Simulation summary

Compound	Case	Theory	Remark	C_Q(¹¹⁵In) [MHz]
amorphous InGaZnO4 of low density (5.24 g/cm³)	In atom (bonded to 6 O; to 5 O without the defect; 2.53 Å from the defect) at interstitial H (charge -1; as a hydroxyl; nearest metals In at 2.4 Å, In at 2.5 Å, Zn at 2.6 Å, Zn at 2.8 Å and Ga at 3.1 Å)	LAK on r2SCAN geometries	such values missed their lab check, which had only other elements; a learned potential made the glass; metals trap two of the electrons, and in HSE06 such forms are almost never as stable as charge +1; includes a lasting rearrangement of the glass	-193